First-principles data

| Crystal | Symmetry | Case | Method | Average DOS within approximately ±0.4 eV of the Fermi level [states/eV per atom] |
|---|---|---|---|---|
| CaHf2Ir2 | Fmmm | - | DFT-PBEsol | 0.600 |
| Pd2AuSe3 | P-3m1 | - | TM | 0.348 |
| Zr3AgZn2 | P4/mmm | - | DFT-PBEsol | 0.886 |
| CaLa3Te4 | Cmmm | neutral interstitial calcium, supercell of 32 atoms | DFT-r2SCAN | 0.580 |
| Y2ScAs2 | P4/mbm | neutral yttrium-site vacancy, supercell of 30 atoms | DFT (LDA) | 0.700 |
| La8Sb5Te | I-4 | neutral antimony-site vacancy (site 1 of 2), supercell of 28 atoms | DFT-PBEsol | 0.999 |
| Mg7AgSi4 | Cm | far configuration | HSEsol | 0.216 |
| Ba2NiGe | R3m | neutral nickel-site vacancy, supercell of 28 atoms | DFT-PBEsol | 0.860 |